{"compound": "monoclinic ZrO2(001) on amorphous SiO2", "system": "Zr atom (bonded to 7 O at 1.95 to 2.68 Å; 0.6 Å into the monoclinic ZrO2 from the interface) in a stack", "method": "HSE06", "remark": "one small model of the interface", "ground-state IAO charge of Zr [e]": 1.69}